Simulation summary

HSE06 hybrid DFT predicts that In₂Ga₂TeS₃Se₂ in P1, triclinic has a calculated bandgap energy of 2.1 eV.
DFT (PBEsol) predicts that Ba10MgCd in I4/mmm has a compression modulus of 10 GPa.